DFT results

Crystal	Space group	System	Functional	Remark	Density of states within about 0.4 eV of the Fermi level [states/eV per atom]
HfMoCN	P3m1	superlattice with a 1 + 1 repeat	LDA	-	0.672
rutile NbO$_2$	-	-	PBEsol	-	0.463
Pd3CoSe2Te2	P3m1	-	PBEsol+SOC	-	0.706
BeFeCoSi	F$\bar{4}$3m	-	PBEsol	doubtful	0.545